Computed values

compound & method & separation work [J m-2] & shortest nearest-neighbor distance across the interface [angstrom] & interface dipole [eV] \\
\hline
ferroelectric orthorhombic ZrO2 (100)/Bi2Se3 (0001) interface & r²SCAN+rVV10 & 0.17 & 2.95 & 0.22 \\